Simulation summary

Within DFT-HSE06, cubic V2SiO4 in Fd-3m (temperature: 600) (remark: without scattering by spins) is found to have a phonon thermal conductivity in the direction of highest conductivity at 600 K from HSE06 Boltzmann transport calculations of 13.98 W m⁻¹ K⁻¹, a HSE06-BTE average κ_lat at 600 K with no isotope scattering of 13.99 W m⁻¹ K⁻¹, a κph(600 K) along a from HSE06 Boltzmann transport calculations of 13.98 W m⁻¹ K⁻¹, a lattice contribution to the thermal conductivity along b at 600 K (Boltzmann transport, HSE06 hybrid functional) of 13.98 W m⁻¹ K⁻¹ and a κL along c at 600 K (HSE06, phonon BTE) of 13.98 W m⁻¹ K⁻¹.

monoclinic ThAl2Ba3O8 in P21 (temperature: 600) was studied in DFT-HSE06, where its phonon thermal conductivity in the direction of highest conductivity at 600 K from HSE06 Boltzmann transport calculations equals 1.17 W m⁻¹ K⁻¹, its HSE06-BTE average κ_lat at 600 K with no isotope scattering equals 1.02 W m⁻¹ K⁻¹, its HSE06-BTE ratio of four-phonon to total scattering for heat-conducting modes at T = 600 K equals 14.8 %, its phonon MFP at 50% of cumulative κL at 600 K from the HSE06 Boltzmann transport equation equals 6.2 nm, its κph(600 K) along a from HSE06 Boltzmann transport calculations equals 1.17 W m⁻¹ K⁻¹ and its lattice contribution to the thermal conductivity along b at 600 K (Boltzmann transport, HSE06 hybrid functional) equals 0.91 W m⁻¹ K⁻¹.

V2SiO5 in Fddd (temperature: 600) was studied in DFT-HSE06 (remark: without scattering by spins), where its phonon thermal conductivity in the direction of highest conductivity at 600 K from HSE06 Boltzmann transport calculations equals 9.55 W m⁻¹ K⁻¹, its HSE06-BTE average κ_lat at 600 K with no isotope scattering equals 7.60 W m⁻¹ K⁻¹, its κph(600 K) along a from HSE06 Boltzmann transport calculations equals 9.55 W m⁻¹ K⁻¹, its lattice contribution to the thermal conductivity along b at 600 K (Boltzmann transport, HSE06 hybrid functional) equals 9.10 W m⁻¹ K⁻¹ and its κL along c at 600 K (HSE06, phonon BTE) equals 4.14 W m⁻¹ K⁻¹.